hP12-WB2 (space group P63/mmc), Y substituting for W, 6.25% Y / r2SCAN+SOC / mean density of states in a window of roughly ±0.4 eV centred on EF 0.256 states/eV per atom
orthorhombic KNbO3, germanium substituting for niobium, 1 in 8 / MACE-MPA-0 (machine-learned potential) / ΔE_sub 5.49 eV
IrIn2 (space group Fm-3m), neutral iridium self-interstitial, 24-atom cell, Ir-rich / PET-OMat-S (machine-learned potential) / ΔEf 0.22 eV
MgPt5Al2 (100) surface (space group I4/mmm), 10.0 Å film / MACE-MPA-0 (machine-learned potential) / surface energy σ 1.54 J/m²